| Compound | System | Theory | Remark | Heat of solution at saturation [eV] | Change of volume [Å³ per solute atom] | Solute moment [μB] |
|---|---|---|---|---|---|---|
| C16 copper dialuminide | dilute Fe impurity | DFT (r2SCAN) | it replaces Cu | 1.01 | -1.6 | 1.5 |